We ran HSE06 hybrid DFT on ULi3O4 (I4/mmm) and found that its volume per atom is 10.4 Å³ per atom.

We ran phonons at Γ and the response to a field (r2SCAN) on YHS (P-6m2) (temperature: 300, bands: hse06, carriers: holes, doping: 19) and found that its zero-frequency dielectric constant ε(0) given to AMSET is 13.1 and its effective polar phonon frequency in energy units is 50 meV.

We ran r2SCAN meta-GGA on PbBaCl4 (P4/mmm) and found that its magnetic moment per atom is 0.00 μ_B/atom.

We ran a calculation of effective masses (r2SCAN on HSE06+D3's structure, without spin-orbit coupling) on Hf3Se2S7 (P-1) (remark: or more) and found that its effective electron mass mn* in the direction of largest mass is 50 mₑ.